Q: What does DFT (PBE) give for ordered InSb0.25As0.75 in I-42m?
A: The formation enthalpy is 0.03 eV per atom.